Simulation summary

Calculations on Zn substituting for Sc at the Σ5 (310)[001] symmetric tilt grain boundary in L1_2-Al₃Sc (Sc substitutional site, 1.9 Å off the boundary plane, 1 solute/1.06 nm²) with r2SCAN meta-GGA (remark: not checked against measurements) yield a segregation energy from a substitutional site in bulk Al3Sc (negative if bound) of -0.67 eV.

Calculations on Sc-site Ru at the commensurate Al₃Sc(111)/TaN(0001) heterointerface, with TaN in the WC structure type and Ta-terminated (area per solute 0.87 nm², supercell with 1:4 surface cells, rotation angle 0°, in-plane strains in TaN of -1.6% and -1.6%) with r2SCAN meta-GGA (remark: not checked against measurements; an idealized interface, with no sites tried inside the TaN) yield a segregation energy from a substitutional site in bulk Al3Sc (negative if bound) (most stable site) of -1.07 eV.